DFT results

Ag₂ZnGeSeS₃ in Cm, monoclinic was studied in r2SCAN meta-GGA, where its ion-clamped dielectric constant (r²SCAN) equals 7.04.
BaSrInNbO₆ in F-43m, cubic was studied in r2SCAN meta-GGA, where its ion-clamped dielectric constant (r²SCAN) equals 4.39.
Within r2SCAN meta-GGA, monoclinic LiVO3 in C2/c is found to have an ion-clamped dielectric constant (r²SCAN) of 3.66.
Within r2SCAN meta-GGA, Na₂Ga₂GeS₆ in Fdd2, orthorhombic is found to have an ion-clamped dielectric constant (r²SCAN) of 4.27.
Ba₂ZnS₃ in Pnma, orthorhombic was studied in r2SCAN meta-GGA, where its ion-clamped dielectric constant (r²SCAN) equals 4.96.
ordered Hg₀.₅Zn₀.₅O in R-3m, rhombohedral was studied in r2SCAN meta-GGA, where its ion-clamped dielectric constant (r²SCAN) equals 6.13.
Within r2SCAN meta-GGA, tetragonal perovskite SrHfO₃ is found to have an ion-clamped dielectric constant (r²SCAN) of 4.08.
Within r2SCAN meta-GGA, Ca₂H₃Br in P-3m1, trigonal is found to have an ion-clamped dielectric constant (r²SCAN) of 4.38.
Sr₇ZrSi₆O₂₁ in R-3, rhombohedral was studied in r2SCAN meta-GGA, where its ion-clamped dielectric constant (r²SCAN) equals 2.88.
Within r2SCAN meta-GGA, CuInTe2 in I-42d is found to have an ion-clamped dielectric constant (r²SCAN) of 11.76. When it is measured, the electronic permittivity is 9.2 (chalcopyrite).
Rb₂Pt(CN)₄ in Imma, orthorhombic was studied in r2SCAN meta-GGA, where its ion-clamped dielectric constant (r²SCAN) equals 2.69.
InSe₃ in P1, triclinic was studied in r2SCAN meta-GGA, where its ion-clamped dielectric constant (r²SCAN) equals 8.09.
InSeS in P2₁/c, monoclinic was studied in r2SCAN meta-GGA, where its ion-clamped dielectric constant (r²SCAN) equals 7.59.
Within r2SCAN meta-GGA, Ge2SiSe6 in C2/c is found to have an ion-clamped dielectric constant (r²SCAN) of 7.27.
Zn₂GeSe₄ in I-42m, tetragonal was studied in r2SCAN meta-GGA, where its ion-clamped dielectric constant (r²SCAN) equals 6.70.
Within r2SCAN meta-GGA, HgCd4Te5 in I-4m2 is found to have an ion-clamped dielectric constant (r²SCAN) of 8.47.
Within r2SCAN meta-GGA, ZnGeSbAs in Cc, monoclinic is found to have an ion-clamped dielectric constant (r²SCAN) of 16.25.
Cs₂AgTaS₄ in Fddd, orthorhombic was studied in r2SCAN meta-GGA, where its ion-clamped dielectric constant (r²SCAN) equals 3.63.
Within r2SCAN meta-GGA, Sc₂GeTe₄ in R-3m, rhombohedral is found to have an ion-clamped dielectric constant (r²SCAN) of 13.49.
Within r2SCAN meta-GGA, Tl3Sb2Cl9 in Pnma is found to have an ion-clamped dielectric constant (r²SCAN) of 4.31.
Ba16SbP7O24N8 in Cm was studied in r2SCAN meta-GGA, where its ion-clamped dielectric constant (r²SCAN) equals 3.66.
Within r2SCAN meta-GGA, BaSe₂S in P2₁, monoclinic is found to have an ion-clamped dielectric constant (r²SCAN) of 6.53.
Within r2SCAN meta-GGA, Ba₃In₂O₆ in I4/mmm, tetragonal is found to have an ion-clamped dielectric constant (r²SCAN) of 4.24.
LaSbS3 in P21/c was studied in r2SCAN meta-GGA, where its ion-clamped dielectric constant (r²SCAN) equals 7.05.